{"formula": "a-InGaZnO4 (low density, 5.24 g/cc)", "case": "In atom (with a share of the trapped electrons; neighbours O at 2.12, 2.14, 2.39 and 2.43 Å; nearest metal Ga at 2.64 Å; 1.92 Å from the defect) at an O vacancy (charge 0; the missing O was bonded to 1 In, 1 Ga and 2 Zn; nearest metals Ga at 1.5 Å, In at 1.9 Å, Zn at 2.4 Å, Zn at 2.5 Å and Zn at 3.6 Å)", "xc": "r2SCAN meta-GGA", "remark": "such values missed their lab check, which had only other elements; a learned potential made the glass", "¹¹⁵In C_Q [MHz]": -364, "electric field gradient asymmetry parameter": 0.55}